Computed values

We ran r2SCAN on tetragonal copper magnesium tin sulfide (I-42m) and found that its bulk over shear modulus is 2.69, its longitudinal sound speed is 5.16 km/s, its transverse sound speed is 2.57 km/s, its mean sound speed is 2.88 km/s, its Debye temperature is 313 K and its minimum lattice thermal conductivity is 0.76 W/(m K).
We ran HSE06 on tetragonal C20H20CuF6N4P (I-4) and found that its computed band gap is 3.29 eV.
We ran r2SCAN+rVV10 on Ba4PI2Br (P2/m) and found that its mean Bader basin volume (Ba) is 30.9 Å³, its mean Bader basin volume (P) is 43.2 Å³, its mean Bader basin volume (I) is 51.6 Å³ and its mean Bader basin volume (Br) is 39.4 Å³.
When tetragonal intermetallic PdCuAl2 (P4/mmm) is calculated with r2SCAN, the interband ε2 (3 eV) is 14 and the interband ε2 (5 eV) is 5.8.
We ran r2SCAN+U on tetragonal In2CrF4 (indium chromium fluoride) (I4/mmm) and found that its volume is 17.4 Å³ per atom.
We ran r2SCAN on KDyP4O12 (C2/c) and found that its electron density of states mass is 0.52 m_e, its effective density of conduction states at 300 K is 9.3e+18 per cm³, its distance to the next conduction band is 0.64 eV, its hole mass is 8.6 m_e, its hole density of states mass is 11 m_e and its effective density of valence states at 300 K is 8.7e+20 per cm³.
We ran r2SCAN+rVV10 shifted to the HSE06 gap on triclinic C22H42Si2 (P-1) and found that its refractive index at long wavelengths is 1.68, its electronic permittivity is 2.82, its refractive index at 589 nm is 1.72, its birefringence at long wavelengths is 0.253, its birefringence at 589 nm is 0.306 and its Abbe number is 25.
We ran HSE06 on K2CdHfS4 (P2/m) and found that its computed band gap is 1.92 eV.
When tetragonal CaFeSi (calcium iron silicide) (P4/nmm) is calculated with r2SCAN, the sunlight absorbed by an opaque piece is 50 %, the daylight through a 10 nm film is 30 % and the mean interband ε2 from 800 to 2500 nm is 20.
When orthorhombic intermetallic Sc2Ir (Pnma) is calculated with r2SCAN, the interband ε2 (3 eV) is 14 and the interband ε2 (5 eV) is 9.6.
When La6Ir3Te (P21/m) is calculated with r2SCAN, the mean Bader charge (La) is 1.29 e, the mean Bader charge (Ir) is -2.12 e and the mean Bader charge (Te) is -1.39 e.
We ran r2SCAN+rVV10 on cubic AsLa4Se3 (Pm-3m) and found that its mean Bader charge (La) is 1.58 e, its mean Bader charge (As) is -1.81 e and its mean Bader charge (Se) is -1.50 e.
We ran r2SCAN on triclinic Gd3CuO6 (gadolinium copper oxide) (P-1) and found that its elastic constant (C44) is 54.0 GPa, its elastic constant (C55) is 85.5 GPa, its elastic constant (C66) is 48.3 GPa, its elastic constant (C14) is 4.8 GPa, its elastic constant (C15) is -7.0 GPa and its elastic constant (C16) is -9.4 GPa.
When monoclinic MnSn5Cl12 (manganese tin chloride) (C2/m) is calculated with r2SCAN+U+rVV10, the site moments (Mn) is 4.52 μB.
When tetragonal intermetallic ScZrInAl (P4mm) is calculated with r2SCAN, the field gradient Vzz (Sc) is 0.27 ×10²¹ V/m², the field gradient's asymmetry (Sc) is 0.00, the quadrupole coupling size (Sc) is 1.45 MHz, the highest NQR line (Sc) is 0.310 MHz, the field gradient Vzz (Zr) is 3.20 ×10²¹ V/m² and the field gradient's asymmetry (Zr) is 0.00.
When C7H7BBr2O4 (P-1) is calculated with r2SCAN+rVV10 shifted to the HSE06 gap, the onset of direct absorption at 1 per μm is 3.63 eV, the computed onset above band gap is 0.18 eV, the onset of direct absorption at 10 per μm is 3.82 eV, the direct absorption at 589 nm is 0.00 per μm and the efficiency of an ideal solar cell 0.5 μm thick by direct absorption is 0.9 %.
We ran r2SCAN on YIr2P2 (P4/nmm) and found that its nearest neighbours (Ir–P) is 2.33 Å and its nearest neighbours (Y–P) is 3.08 Å.
When monoclinic Mo2O12P2Sr (P2_1/c) is calculated with HSE06, the computed least direct gap is 4.24 eV and the computed band gap with spin-orbit coupling is 4.18 eV.
When orthorhombic perovskite lanthanum indate is calculated with GW (G0W0 from r2SCAN), the computed band gap is 4.70 eV.
When monoclinic GeO8SrV2 (C2/m) is calculated with r2SCAN, the bulk over shear modulus is 1.64, the longitudinal sound speed is 5.55 km/s, the transverse sound speed is 3.22 km/s, the mean sound speed is 3.57 km/s, the Debye temperature is 444 K and the minimum lattice thermal conductivity is 1.2 W/(m K).
When tetragonal intermetallic HfZr6In (P4/mmm) is calculated with r2SCAN, the bulk modulus is 96 GPa.
We ran r2SCAN on tetragonal intermetallic PtCu4Au3 (I4/mmm) and found that its formation energy is -0.10 eV per atom.
We ran r2SCAN+rVV10 on LiCa2BiSe4 (P2/m) and found that its nearest neighbours (Li–Se) is 2.84 Å, its nearest neighbours (Bi–Se) is 2.90 Å and its nearest neighbours (Ca–Se) is 2.90 Å.
We ran r2SCAN+U+rVV10 on triclinic F3FeO (P-1) and found that its bulk over shear modulus is 1.56, its longitudinal sound speed is 4.32 km/s, its transverse sound speed is 2.53 km/s, its mean sound speed is 2.81 km/s, its Debye temperature is 339 K and its minimum lattice thermal conductivity is 0.86 W/(m K).
We ran r2SCAN+rVV10 on orthorhombic Y3InTe6 (yttrium indium telluride) (Cmc2_1) and found that its gap slope with pressure is -27.6 meV/GPa, its computed gap slope with log volume is 1.22 eV, its computed least direct gap slope with log volume is 2.24 eV and its hydrostatic bulk modulus is 44.3 GPa.
We ran r2SCAN+U on triclinic La3NpO7 (lanthanum neptunium oxide) (P-1) and found that its electrons per atom (filled shells, La 5d) is 1.1, its band centre from the valence band top (filled shells, La 5d) is -3.09 eV, its electrons per atom (filled shells, La 4f) is 0.2, its band centre from the valence band top (filled shells, La 4f) is -2.14 eV, its electrons per atom (filled shells, Np 6d) is 1.5 and its band centre from the valence band top (filled shells, Np 6d) is -3.98 eV.
When TaPd9Zn2 (P4/mmm) is calculated with r2SCAN, the electrons per atom (filled shells, Ta 5d) is 3.6, the band centre from the Fermi level (filled shells, Ta 5d) is -3.40 eV, the electrons per atom (filled shells, Pd 4d) is 9.3, the band centre from the Fermi level (filled shells, Pd 4d) is -2.81 eV, the electrons per atom (filled shells, Zn 3d) is 10 and the band centre from the Fermi level (filled shells, Zn 3d) is -6.86 eV.
We ran r2SCAN on monoclinic B2Cs2O7U (C2/c) and found that its electrons per atom (filled shells, B 2p) is 1.1, its band centre from the valence band top (filled shells, B 2p) is -4.31 eV, its electrons per atom (filled shells, O 2p) is 4.7 and its band centre from the valence band top (filled shells, O 2p) is -2.36 eV.
We ran r2SCAN+rVV10 on tetragonal Rb3Ca2Br7 (rubidium calcium bromide) (I4/mmm) and found that its mean Bader charge (Rb) is 0.88 e, its mean Bader charge (Ca) is 1.54 e and its mean Bader charge (Br) is -0.82 e.
When orthorhombic La4CoInTe (lanthanum cobalt indium telluride) (Cmcm) is calculated with r2SCAN, the volume is 31.7 Å³ per atom.
When monoclinic KRh2Se4 (potassium rhodium selenide) (P2/m) is calculated with r2SCAN+rVV10, the mean Bader charge (K) is 0.81 e, the mean Bader charge (Rh) is 0.35 e and the mean Bader charge (Se) is -0.38 e.
We ran r2SCAN on monoclinic K3Zn2O4 (potassium zinc oxide) (C2/c) and found that its magnetic moment is 0.11 μB per atom.